Computed values

Compound	Case	Functional	Remark	Result
monoclinic ZrO2	Cl incorporated on the O sublattice next to Al incorporated on the Zr sublattice, charge +1, spin 1/2, on the O site with 3 Zr at a mean 2.09 Å, about C1 symmetry, nucleus: Zr with 7 O at 2.01 to 2.41 Å, 2.17 Å from the atom with the most spin	PBEsol on HSE06 geometries	this charge is never the stable one; the isotropic part lacks core polarization	axial ⁹¹Zr hyperfine coupling b (A∥ = a + 2b) -0.01 MHz
(101) surface of α-cristobalite SiO2 with a single-silanol density of 4.9 nm⁻²	etch step (*NH)SiF(CH3)2 + H2O(g) → *NH2 + SiF(CH3)2(OH)(g) (H2O breaking the last Si-N back bond), 1.63 nm² surface cell	r²SCAN+rVV10	this method missed its lab check on barriers	activation barrier (from the adsorbed state) 1.17 eV; transition-state energy (relative to the separated reactants) 0.58 eV; reverse barrier (from the adsorbed products) 1.32 eV